Calculated properties

## trigonal CuZr₄S₈ (space group P3m1, trigonal), (0001) surface plane
the study of adsorption in HSE06 (starting from r2SCAN's structures) results
E_ad of H using HSE06: 0.84 eV
E_ad of N using HSE06: 0.43 eV
hydrogen adsorption energy minus nitrogen adsorption energy with the HSE06 hybrid functional: 0.413 eV

## Sc2MoO6 (space group P42/mnm), (110) surface
the study of adsorption in HSE06 (starting from r2SCAN's structures) results
E_ad of H using HSE06: -0.53 eV